Calculated properties

Calculations on the Zr_{In}-Mg_{In} complex in bixbyite indium(III) oxide [Ia-3, No. 206] (S = 1/2 center of charge +1 and roughly C1 symmetry, on one In site coordinated by 6 O at 2.18 Å on average and another by 6 O at 2.19 Å on average) with DFT-HSE06 yield a net spin on all the In atoms of -0.03 electrons, a net spin on all the Mg atoms of -0.01 electrons, a net spin on all the O atoms of 1.03 electrons and a net spin on all the Zr atoms of 0.00 electrons.